First-principles data

Q: What does DFT (r2SCAN) give for substitutional Pb on the Al site (PbAl) in Ga3AlP4 (C222_1) (1/8 substitution)?
A: The calculated largest Eg near the Fermi energy is 1.279 eV and the calculated HOMO-LUMO gap is 0.000 eV.